DFT results

With r2SCAN shifted to the HSE06 gap with spin–orbit coupling, we obtain for BiLaS3 (space group P2_1/m) a long-wavelength refractive index of 3.13, an optical dielectric constant of 9.80, a 589 nm refractive index of 3.74, a static electronic birefringence of 0.124, a birefringence (λ = 589 nm) of 0.204 and a direct absorption onset at α = 1 μm⁻¹ of 1.39 eV.

Calculations on Pd2Zr6O (space group P2_1/c) with r²SCAN yield an electron occupation of the 4d subshell per zirconium atom of 2.9, a zirconium 4d band centre (filled states only, Fermi level at zero) of -1.74 eV, an electron occupation of the 4d subshell per palladium atom of 9.1, a palladium 4d band centre (filled states only, Fermi level at zero) of -4.22 eV, an electron occupation of the 2p subshell per oxygen atom of 4.9 and an oxygen 2p band centre (filled states only, Fermi level at zero) of -6.78 eV.

Calculations on AgTlFr2I6 (space group Fm-3m) with HSE06 yield a calculated energy band gap of 0.0 eV.

With r²SCAN, we obtain for Co2LaSb2 (space group P4/nmm) a mean atoms-in-molecules (AIM) charge on La of 1.52 e, a mean atoms-in-molecules (AIM) charge on Co of -0.36 e and a mean atoms-in-molecules (AIM) charge on Sb of -0.40 e.